First-principles data

isolated Li⁰–In⁰ atom pair, most stable electronic state found, E = 0 for the dissociated atoms; scalar-relativistic MP2 (remark: not checked against measurements); E_int at R = 2.4 Å: -0.463 eV
an isolated pair of neutral Tc and Sn atoms, lowest electronic state found, relative to the separate atoms; scalar-relativistic r2SCAN (remark: not checked against measurements); E_int at R = 0.8 Å: 599.5 eV; E_int at R = 0.9 Å: 370.6 eV; E_int at R = 1 Å: 238.9 eV
isolated K⁰–Cu⁰ atom pair, most stable electronic state found, E = 0 for the dissociated atoms; scalar-relativistic CCSD(T) (remark: not checked against measurements); E_int at R = 1.8 Å: 1.695 eV; E_int at R = 2 Å: 0.146 eV; E_int at R = 2.2 Å: -0.724 eV
an isolated pair of neutral Ru and Hg atoms, lowest electronic state found, relative to the separate atoms; scalar-relativistic PBE0 (remark: not checked against measurements); E_int at R = 2.6 Å: -0.202 eV
isolated Cr⁰–Lu⁰ atom pair, most stable electronic state found, E = 0 for the dissociated atoms; scalar-relativistic MP2 (remark: not checked against measurements; far from CCSD(T), as second order isn't enough); E_int at R = 1.2 Å: 39.28 eV; E_int at R = 1.3 Å: 22.22 eV; E_int at R = 1.5 Å: 6.134 eV
isolated Ar⁰–Sr⁰ atom pair, most stable electronic state found, E = 0 for the dissociated atoms; scalar-relativistic MP2 (remark: not checked against measurements); E_int at R = 0.4 Å: 2478.2 eV; E_int at R = 0.45 Å: 1767.8 eV; E_int at R = 0.5 Å: 1287.4 eV; E_int at R = 0.6 Å: 743.0 eV; E_int at R = 0.7 Å: 469.2 eV; E_int at R = 0.8 Å: 311.2 eV
isolated In⁰–Pt⁰ atom pair, most stable electronic state found, E = 0 for the dissociated atoms; scalar-relativistic Hartree-Fock (remark: not checked against measurements; lacks spin-orbit coupling, which matters here); E_int at R = 1.8 Å: 8.466 eV; E_int at R = 2 Å: 2.362 eV; E_int at R = 2.2 Å: 0.005 eV
isolated Cr⁰–Tl⁰ atom pair, most stable electronic state found, E = 0 for the dissociated atoms; scalar-relativistic LDA (remark: not checked against measurements); E_int at R = 0.3 Å: 10708.8 eV; E_int at R = 0.35 Å: 7115.9 eV; E_int at R = 0.4 Å: 4847.4 eV; E_int at R = 0.45 Å: 3418.2 eV; E_int at R = 0.5 Å: 2480.1 eV; E_int at R = 0.6 Å: 1359.2 eV
isolated Sc⁰–Rh⁰ atom pair, most stable electronic state found, E = 0 for the dissociated atoms; scalar-relativistic r2SCAN (remark: not checked against measurements); E_int at R = 1.2 Å: 34.52 eV; E_int at R = 1.3 Å: 18.18 eV; E_int at R = 1.4 Å: 8.038 eV; E_int at R = 1.5 Å: 1.888 eV; E_int at R = 1.6 Å: -1.704 eV; E_int at R = 1.8 Å: -4.681 eV
an isolated pair of neutral Pd and Tl atoms, lowest electronic state found, relative to the separate atoms; scalar-relativistic PBE0 (remark: not checked against measurements); E_int at R = 0.4 Å: 8275.7 eV; E_int at R = 0.45 Å: 5774.1 eV; E_int at R = 0.5 Å: 4156.6 eV; E_int at R = 0.6 Å: 2311.1 eV; E_int at R = 0.7 Å: 1334.8 eV; E_int at R = 0.8 Å: 788.6 eV
isolated Be⁰–Cd⁰ atom pair, most stable electronic state found, E = 0 for the dissociated atoms; scalar-relativistic LDA (remark: not checked against measurements); E_int at R = 0.9 Å: 58.66 eV; E_int at R = 1 Å: 37.78 eV; E_int at R = 1.1 Å: 25.12 eV; E_int at R = 1.2 Å: 17.13 eV; E_int at R = 1.3 Å: 11.88 eV; E_int at R = 1.4 Å: 8.308 eV
isolated Mg⁰–Pd⁰ atom pair, most stable electronic state found, E = 0 for the dissociated atoms; scalar-relativistic PBE0 (remark: not checked against measurements); E_int at R = 1.8 Å: 0.841 eV; E_int at R = 2 Å: -0.773 eV; E_int at R = 2.2 Å: -1.334 eV
an isolated pair of neutral He and Ta atoms, lowest electronic state found, relative to the separate atoms; scalar-relativistic CCSD(T) (remark: not checked against measurements; lacks spin-orbit coupling, which matters here); E_int at R = 2 Å: 0.488 eV; E_int at R = 2.2 Å: 0.362 eV; E_int at R = 2.4 Å: 0.266 eV; E_int at R = 2.6 Å: 0.186 eV; E_int at R = 2.8 Å: 0.122 eV; E_int at R = 3 Å: 0.075 eV
an isolated pair of neutral Fe and Ni atoms, lowest electronic state found, relative to the separate atoms; scalar-relativistic MP2 (remark: not checked against measurements; less sure, as one determinant describes the pair poorly; far from CCSD(T), as second order isn't enough); E_int at R = 1.5 Å: 2.554 eV
isolated Co⁰–Y⁰ atom pair, most stable electronic state found, E = 0 for the dissociated atoms; scalar-relativistic PBE0 (remark: not checked against measurements); E_int at R = 1.2 Å: 33.26 eV; E_int at R = 1.3 Å: 18.45 eV; E_int at R = 1.4 Å: 9.489 eV; E_int at R = 1.5 Å: 4.235 eV; E_int at R = 1.6 Å: 1.288 eV; E_int at R = 1.8 Å: -0.961 eV
an isolated pair of neutral Cu and Re atoms, lowest electronic state found, relative to the separate atoms; scalar-relativistic CCSD(T) (remark: not checked against measurements; lacks spin-orbit coupling, which matters here; less sure, as one determinant describes the pair poorly); E_int at R = 1 Å: 151.8 eV; E_int at R = 1.1 Å: 93.55 eV; E_int at R = 1.2 Å: 58.46 eV; E_int at R = 1.5 Å: 15.22 eV